{"formula": "short-circuited metal-insulator-metal stack (metal: Mo(110), insulator: wurtzite AlN(0001))", "case": "8 cation planes thick, bcc Mo strained to fit the film, abrupt single-domain model", "xc": "r²SCAN+rVV10", "remark": "this method missed its lab check; includes any change in the interface's bonding", "Φ_n(P away from electrode) − Φ_n(P toward electrode) [eV]": -0.63, "switching-induced shift of the electron injection barrier, extrapolated to a thick film (P away from minus toward the electrode) [eV]": -0.62, "effective screening length [Å]": -0.020}
{"formula": "unmodified tungsten (110)", "case": "ordered monolayer of the phosphonic acid C12H27O3P (R-PO(OH)2 → RPO3H* + ½ H2, R = dodecyl), 3.54 molecules per nm², 1 per cell", "xc": "rev-vdW-DF2", "count of tail torsion angles in the gauche state [per cell]": 0, "average number of bonds anchoring the adsorbate to the surface [per molecule]": 2, "mean bond length between adsorbate O and surface W [Å]": 2.15}
{"formula": "substrate-free HfO2 film 8 cation layers thick, cut parallel to the (-101) plane of the monoclinic P21/c crystal", "case": "with 2 × (O replaced by 2 F) on each face per 35 Å² cell", "xc": "one-shot HSE06 on r²SCAN+rVV10 orbitals and geometries", "remark": "this method missed its lab check; the k-mesh can miss a band edge", "ionisation potential from the bulk valence band maximum averaged over the two faces [eV]": 10.01}
{"formula": "ion-pair production in the gas phase (e + HCOCl → HCO⁺ + Cl⁻ + e)", "xc": "CCSD(T)//ωB97X-D3(BJ)", "remark": "not checked against measurements", "thermochemical threshold at 0 K [eV]": 8.08}
{"formula": "gas-phase dissociation ZrCpH3⁻ → ZrCpH2 + H⁻", "xc": "ωB97M-V//ωB97X-D3(BJ)", "remark": "not checked against measurements", "ΔE of dissociation at 0 K [eV]": 3.00}
{"formula": "amorphous HfF4", "case": "reaction Hf* + 4 F* → Hf vacancy + HfF4(g) at a top Hf atom (originally bonded to 6 F), 1.39 nm² cell", "xc": "ωB97M-V//r²SCAN+rVV10", "remark": "not checked against measurements; one site of one small amorphous model", "energy required for desorption of the etch product [eV]": 3.05}
{"formula": "bixbyite diindium trioxide", "sg": "Ia-3, #206", "case": "carbon incorporated on the oxygen sublattice paired with the oxygen vacancy, charge 0, C1 symmetry, atom: the defect's C, with 4 In as neighbours", "xc": "r²SCAN", "remark": "the defect has a further local mode, which wasn't calculated", "single-atom spring constant k_max along the stiffest direction with all other atoms clamped [eV/Å²]": 22.7, "middle eigenvalue of the on-site force-constant matrix with all other atoms held fixed [eV/Å²]": 15.9, "on-site IFC (softest axis, other atoms fixed) [eV/Å²]": 11.2}
{"formula": "AlMeCl2 adsorbed on bare Ge(100), with buckled dimers (p(2×2))", "case": "coverage 0.78 per nm², intact", "xc": "rev-vdW-DF2//r²SCAN+rVV10", "remark": "the same calculation in r2SCAN+rVV10 missed its lab check; counts from the monomer, though the vapour can be largely dimers", "adsorption energy, defined as E(adsorbate/surface) − E(surface) − E(free adsorbate) [eV]": -1.42}
{"formula": "gas-phase oxygen atom transfer reaction WO2Cl2 + CO → WOCl2 + CO2", "xc": "r²SCAN-D4//ωB97X-D3(BJ)", "remark": "the same calculation in ωB97M-V missed its lab check on transition metals' reaction enthalpies; strong spin-orbit coupling is left out", "molar reaction enthalpy Δ_rH at T = 298 K [kJ mol⁻¹]": 120.2}
{"formula": "aqueous [Cr(NH3)2(H2O)4]³⁺", "case": "octahedral, quartet", "xc": "ωB97M-V/SMD//B3LYP-D4 with no outer waters", "intrinsic atomic orbital (IAO) charge of the Cr atom [e]": 1.58, "IAO fragment charge averaged over the NH3 ligands [e]": 0.29, "average IAO charge per water ligand [e]": 0.21, "most positive H atomic charge (IAO) [e]": 0.455, "Cr spin population": 3.02}
{"formula": "cleavage of the Si–N bond of the silicon nitride cluster model Si(NH2)(OH)2-NHSiH3 by H3PO4 in aqueous solution", "case": "3 further explicit waters, etchant at 1 mol/L, associative path", "xc": "B3LYP-D4/C-PCM", "remark": "this method missed its lab check; probably overstates the barrier, as another protonated group would leave first; ωB97M-V's Si-N barriers are far below those from measured etch rates", "increase in Gibbs energy at 25 °C across the pair of points setting the barrier in ωB97M-V [kJ mol⁻¹]": 21.3}
{"formula": "HNEt2 adsorbed on bare NiSi(010), in the setting Pnma, whose b is the shortest axis", "case": "coverage 0.89 per nm², intact", "xc": "r²SCAN+rVV10", "remark": "the thin slab distorts; the surface is metastable, as it has a lower form", "shortest bond length between an N atom of the adsorbate and an Si atom of the surface [Å]": 1.96, "largest change in C-N bond length on adsorption [Å]": 0.046, "largest change in C-H bond length on adsorption [Å]": -0.014, "largest change in N-H bond length on adsorption [Å]": 0.014}